First-principles data

| Compound | Space group | Functional | Result |
|---|---|---|---|
| MgAgVO4 | I-4, no. 82 | DFT (PBEsol) | static dielectric constant κ 6.9 |
| MoVC2 | P6_3/mmc, no. 194 | PBEsol+DMFT | calculated energy band gap 0.00 eV |